| Formula | Case | Functional | Remark | Result |
|---|---|---|---|---|
| RuAl(110)-supported Mn_5 cluster (bare support) | lowest form found, unreacted with the surface | RPBE | the same calculation in r2SCAN+rVV10 missed its lab check | island binding energy per atom with respect to well-separated adatoms (> 0 if bound) 0.13 eV; E_bind per atom, free-atom reference (positive = stable) 3.09 eV; energy to split into supported clusters of 3 and 2 atoms 0.24 eV |
| Fe_2 cluster on an h-BN monolayer | lowest form found, unreacted with the surface | rev-vdW-DF2 | the same calculation in r2SCAN+rVV10 missed its lab check | island binding energy per atom with respect to well-separated adatoms (> 0 if bound) 1.26 eV; binding energy of one atom to the rest of the adsorbed cluster, relative to an isolated adatom (positive if bound) 2.51 eV; energy per atom relative to the bulk metal 3.48 eV; E_bind per atom, free-atom reference (positive = stable) 1.55 eV |